crystal	space group	system	theory	remark	result
beta-Si3N4	P63/m	As on N's site, charge +1, spin 1/2, on the N site with 3 Si at a mean 1.73 Å, about C3h symmetry, nucleus: Si with 4 N at 1.72 to 1.74 Å, 4.39 Å from the atom with the most spin, mean of 6 alike	PBEsol on HSE06 geometries	this charge is never the stable one; the isotropic part lacks core polarization	isotropic hyperfine interaction with the ²⁹Si nucleus -1.49 MHz; ²⁹Si dipolar hyperfine coupling T (A∥ = a_iso + 2T) -0.28 MHz
the gas-phase dissociative ionization e⁻ + SnH2(NCMe) → SnH2 + MeCN⁺ + 2 e⁻	-	NCMe: acetonitrile	B2GP-PLYP-D3(BJ)//ωB97X-D3(BJ)	not checked against measurements	thermodynamic threshold (T = 0 K) 12.69 eV
AlY	Cmcm	antisite mixing between the sublattices, long-range order parameter S = 0.00, with 1 fully ordered and 0 fully disordered	DFT-PBEsol	even the perfect host changes shape in PBEsol, so it may not keep this structure; the lattice partly rebuilt itself on relaxing; a cell changed shape, which a film might not allow	minimum Al–Al nearest-neighbor distance 2.47 angstrom; shortest Al–Y distance 2.79 angstrom; minimum Y–Y nearest-neighbor distance 2.93 angstrom
NbPdSi	Pnma	at the r2SCAN equilibrium geometry, lattice constants ordered b < a < c	r2SCAN+SOC	-	average carrier speed at the Fermi level 2.94 ×10⁵ m/s
dissociative ionization of gas-phase S2Cl2 by electron impact to give SSCl⁺ + Cl + 2e⁻	-	parent molecule: disulfur dichloride	r2SCAN-D4//ωB97X-D3(BJ)	not checked against measurements	thermodynamic threshold (T = 0 K) 11.28 eV
amorphous HfO2 with 6.7 OH per 100 Å² of surface	-	reaction O-[C6H11]* + Hf(NMe2)4 → O-Hf(NMe2)3* + [C6H11]NMe2 (Hf(NMe2)4 = tetrakis(dimethylamido)hafnium) at a full inhibitor layer of 3-hexyne (bound by hexyne + H* → C6H11*; 2.5 per nm²), less one molecule per cell,, 10 Pa gas pressure, 1.19 nm² cell	transition-state theory on optB88-vdW//r2SCAN+rVV10	not checked against measurements; an unconfirmed saddle; one patch of a glass that a learned potential made; the separated products may be too high; with estimated vibrations	log10 of the net turnover frequency in s⁻¹ at 150 °C, neglecting competing reactions -7.3; log10 of the net turnover frequency in s⁻¹ at 250 °C, neglecting competing reactions -7.2; log10 of the net turnover frequency in s⁻¹ at 350 °C, neglecting competing reactions -7.2
bare (111) face of Pt	-	one impact of a neutral 4 eV Xe atom, incidence angle 45° from the surface normal, impact parameters 1.08 and 1.87 Å to two top-layer Pt atoms, slab at 0 K, depth measured from the topmost host atom, positive inward	r2SCAN molecular dynamics	one trajectory, not a mean	increase in potential energy at t = 161.1 fs 1.58 eV; increase in potential energy at t = 173.1 fs 1.51 eV; increase in potential energy at t = 245.1 fs 0.95 eV; increase in potential energy at t = 281.1 fs 0.95 eV; increase in potential energy at t = 317.1 fs 0.74 eV; increase in potential energy at t = 389.1 fs 0.43 eV
Si2N2O in the amorphous state	-	reaction Si-N + HF → Si-F + H-N of one molecule with one Si-N bond, single reaction site picked for a low TS: breaking bond 1.75 Å, first shell of attacked Si 4 N, first shell of leaving N 3 Si, angles to the bond at leaving atom 115° and 154°	transition-state theory on r2SCAN+rVV10	not checked against measurements; a learned potential made the glass; may be several orders of magnitude too high; the attacked bond doesn't fully break; no tunnelling or back reaction	decadic logarithm of the rate coefficient in s⁻¹ for a molecule in the site neighbouring the bond at 25 °C 6.3; log10 of the reaction rate per bond in s⁻¹ at 25 °C, in equilibrium with the gas at 1 bar 5.8
dissociation of adsorbed C2H2 into adsorbed CHC and H on Al/Ni-terminated NiAl(110) with 3.2 preadsorbed I atoms per nm²	-	0.94 nm² surface supercell	rev-vdW-DF2	this method missed its lab check on clean surfaces' barriers; the barrier may be too high, as the path starts above the reactants' lowest state; any barrier to entering the layer is left out	apparent activation energy relative to the gas-phase reactant -0.74 eV
Pca2₁ ZrO2 with Sc on 12.5% and Nb on 12.5% of the cation sites	-	fully relaxed, one Zr24Sc4Nb4O64 SQS, uniform shift-across (SA) switching path through Pbcm, O passing through the cation planes	DFT-PBEsol	not checked against measurements	activation barrier for ferroelectric switching 121.9 meV per formula unit; ΔE between final and initial polarization states, E_final − E_initial, with dopants kept on their original sites 1.0 meV per formula unit; P_s = ΔP/2 along the c axis 66.6 μC/cm2
hydrogen interstitial embedded in the layer of an unsupported 2H-MoS2 monolayer	-	-	DFT-HSE06	-	most stable charge state for E_F at midgap 1 e; most positive stable charge state 1 e; minimum stable defect charge q_min 0.00 e
C11b WSi2 (212) twin boundary	-	-	DFT-r2SCAN	not checked against measurements	grain-boundary energy γ_GB 2.106 J/m^2; ΔV/A 0.26 angstrom
a-InGaZnO4 cooled at a rate of 3 × 10¹² K/s	-	Ga atom (bonded to 4 O; 3.52 Å from the defect) at an O vacancy (charge +2; the missing O was bonded to 1 In, 1 Ga and 2 Zn; nearest metals Zn at 2.2 Å, In at 2.5 Å, Ga at 2.7 Å, Zn at 3.0 Å and In at 3.5 Å)	LAK on r2SCAN geometries	such values missed their lab check; a learned potential made the glass; includes a lasting rearrangement of the glass	⁷¹Ga quadrupolar coupling constant C_Q 21.3 MHz
diamond cubic silicon	-	complex formed by an Al substitutional and a C interstitial, charge -1, Cs symmetry, local vibrational mode: the highest of 3	DFT-r2SCAN	-	change in harmonic wavenumber when the defect's carbon-12 atom is replaced by carbon-13 -35.9 cm⁻¹
surface-bound SiBrCH3 on silicon-terminated Mo3Si(110)	-	-	rev-vdW-DF2	some starts fell apart, so it may be short-lived	d_min(Si_ads-Si_surf) 2.36 angstrom; closest Si(ads)–Mo(surf) contact 2.46 angstrom; closest Br(ads)–Mo(surf) contact 2.82 angstrom; intra-adsorbate C–H bond length 1.10 angstrom; intra-adsorbate C–Si bond length 1.88 angstrom; intra-adsorbate Si–Br bond length 2.42 angstrom
gaseous Ge(NHMe)(NEtMe)⁺	-	doublet, cation of: (ethylmethylamido)(methylamido)germanium	ωB97X-D3(BJ)	-	shortest Ge–N bond length (central atom to ligand) 1.783 angstrom; max. central atom-ligand distance d(Ge-N) 2.028 angstrom; N-Ge-N bond angle 93 deg
amorphous SiN:H containing 20 at.% hydrogen (modeled as Si44N62H26)	-	one N2 molecule, site of lowest insertion energy in one supercell, nearest atom of the unperturbed glass 2.13 Å from its center, tightest contact N–H 2.11 Å	r2SCAN on r2SCAN+rVV10 geometries	not checked against measurements; the glass is a bond-switching model; for the intact gas, which may also react with the glass	gas insertion energy E_ins (w.r.t. the free gas, negative for binding) 0.72 eV
amorphous In-Ga-Zn-O (In:Ga:Zn = 1:1:2)	-	O atom (bonded to 1 In, 1 Ga and 1 Zn; 3.13 Å from the defect) at an O vacancy (charge 0; the missing O was bonded to 1 Ga and 2 Zn; nearest metals Ga at 1.5 Å, Zn at 1.6 Å, Zn at 1.7 Å, Zn at 3.2 Å and Ga at 3.3 Å)	HSE06 on r2SCAN geometries	such values missed their lab check; a learned potential made the glass	C_Q (e²qQ/h) of ¹⁷O 5.92 MHz
Ge-doped InGaZnO4 (R3m, 6.25% of In sites, 7.7×10²⁰ cm⁻³)	-	layered Ga/Zn ordering, periodically repeated neutral impurities, r2SCAN lattice of the pure host crystal, spin-orbit coupling not included	TASK on r2SCAN geometries	not checked against measurements	number of conduction-band electrons per donor 1
amorphous In-Ga-Zn-O (In:Ga:Zn = 3:1:2)	-	In atom (bonded to 5 O at 2.06 to 2.37 Å), pristine structure from quench run 5	DFT-r2SCAN	such values missed their lab check, which had only other elements; a learned potential made the glass	¹¹⁵In quadrupolar coupling constant C_Q -171 MHz; asymmetry η_Q of the quadrupole coupling tensor 0.32
TiSi2	Fddd	Hf migration by the vacancy mechanism, on Ti's site, paired with a vacancy of Ti, axes a < b < c	RPBE on r2SCAN geometries	the same calculation in r2SCAN missed its lab check; an upper bound	Q at fixed vacancy concentration 3.65 eV
gas-phase dissociation SiH3(nPr) → SiH2(nPr) + H	-	-	r2SCAN-D4//ωB97X-D3(BJ)	not checked against measurements	BDE(0 K) 3.73 eV
interstitial C at the asymmetric 33.6° grain boundary (-2 -13 5)/(-3 -3 2) (Σ33) in bcc Mo	-	site ranked 16 of 76 from the most stable by a learned potential, 0.72 solute atoms per nm²	DFT-r2SCAN	-	shortest C–Mo interatomic distance 2.10 angstrom; Bader-analysis charge state of the carbon solute (negative = electrons gained) -1.51 e; carbon solute atomic volume from Voronoi tessellation 10.2 Å^3
Zr–Ru pair (neutral atoms, isolated)	-	lowest state identified, atoms colliding head-on, vs. initial relative kinetic energy	scalar-relativistic MP2	not checked against measurements; less sure, as one determinant describes the pair poorly; far from CCSD(T), as second order isn't enough	closest-approach distance at 1 eV 1.535 angstrom; closest-approach distance at 3 eV 1.508 angstrom; closest-approach distance at 10 eV 1.433 angstrom; closest-approach distance at 30 eV 1.305 angstrom
B-doped wurtzite Al0.67Sc0.33N with B on 16.7% of cation sites	-	ε = 0% (biaxial), (0001) film, Al24Sc16B8N48 SQS supercell, collective wurtzite-to-wurtzite inversion via the layered-hexagonal geometry	HSE06 on r2SCAN+rVV10 geometries	not checked against measurements	activation barrier for ferroelectric switching 233.2 meV per formula unit
In on Si's site near the interface of HfO2/SiO2 on Si0.75Ge0.25(001) strained to Si	-	3.0 Å below interface 1 on the Si0.75Ge0.25 side, top SiO2/Si0.75Ge0.25(001) interface	DFT-HSE06	one site in one model; this method missed its lab check	0/-1 trap level above the Si0.75Ge0.25 valence band edge 0.13 eV
Ru adatom on free-standing 1L 1H-MoSe2 with one top-face Se atom exchanged for O	-	adsorbed from above	r2SCAN+rVV10	-	net Bader charge of Ru 0.37 e; atomic moment of ruthenium by Hirshfeld analysis 1.47 μB; total magnetization 2 μB; minimum Ru–O distance 2.15 angstrom; minimum Ru–Se distance 2.38 angstrom; minimum Ru–Mo distance 2.56 angstrom
SiCl3CH3/CoSi(100) with mixed Co/Si termination	-	-	optB88-vdW//rev-vdW-DF2	the same calculation in rev-vdW-DF2 missed its lab check; an adsorbed state has a lower form, perhaps behind a barrier	ΔE_ads (negative for stable adsorption) -0.78 eV; formation energy referenced to gas-phase CH4, SiH4, HCl and H2 -3.23 eV
thermal ALD of CoSi2 on Si-terminated CoSi2(111) from CoCp(CO)2, then SiH3N(CH3)2	-	doses: 10 Pa for 2 s then 100 Pa for 10 s, with 5 s purges	a mean-field microkinetic model on optB88-vdW//rev-vdW-DF2 (worse than guessing on published processes)	this model missed its lab check; growth from the precursor alone may be false; the model has no sink for the precursor's carbon, so any that stays limits growth; no growth of CoSi2, with solid C favoured; that may be false, as this functional puts deposition too far uphill	net Co deposition per ALD cycle at 100 °C 0.00 atoms/nm²; net Si deposition per ALD cycle at 100 °C 0.00 atoms/nm²; net Co deposition per ALD cycle at 300 °C 0.00 atoms/nm²; net Si deposition per ALD cycle at 300 °C 0.00 atoms/nm²; net Co deposition per ALD cycle at 400 °C 0.055 atoms/nm²; net Si deposition per ALD cycle at 400 °C 0.11 atoms/nm²
gaseous ZrCl4(AsH3)	-	name: (arsine)tetrachlorozirconium	ωB97X-D3(BJ)	-	maximum bond angle θ(Cl-Zr-Cl) 117 deg
a free-standing (011) film of 8 cation layers cut from monoclinic (P21/c) ZrO2	-	with 3 H2O taken up on each face per 38 Å² cell	r2SCAN on r2SCAN+rVV10 geometries	the same calculation in r2SCAN+rVV10 missed its lab check	surface energy γ (mean of both faces, relative to the crystal and free H2O at 0 K) -0.23 J/m^2; reaction energy per H2O taken up by the bare film (negative if exothermic) -1.439 eV
YGa6	P4/nbm	r2SCAN structure	r2SCAN+SOC + Boltzmann transport with a constant mean free path	the same calculation in r2SCAN missed its lab check; so anisotropic that a polycrystal's value can lie far from the mean	apparent carrier conc. n_Hall at 295 K (from magnitude of avg. R_H) 1.86 ×10²² cm⁻³; μ_H/λ at 295 K (mean free path λ in nm) 1.30 cm² V⁻¹ s⁻¹